First-principles data

* LiHf$_3$AlC$_4$ (space group R3m): r²SCAN density 9.84 g/cm3, energy relative to competing phases 102 meV per atom, crystal binding energy relative to isolated atoms 6.81 eV per atom, density of states at the Fermi energy 0.14 per eV per atom
* HfMoTe$_2$Se$_2$ (space group P-3m1): rev-vdW-DF2 theoretical energy gap 0.00 eV
* NaMgScTeSe2 (space group Imm2): r²SCAN density 4.41 g/cm3, energy relative to competing phases 90 meV per atom, crystal binding energy relative to isolated atoms 3.85 eV per atom
* Mg$_3$In$_2$GaAs$_3$Se$_3$ (space group Pmm2): HSE volume per atom 26.6 Å3/atom